Computed values

Within ωB97M-V//ωB97X-D3(BJ), the gas-phase process SiCl(OH)3⁻ → SiCl(OH)2⁻ + OH (parent anion made up of loosely bound fragments) (remark: not checked against measurements; the ion is at best metastable) is found to have an energy of dissociation at 0 K of 3.31 eV.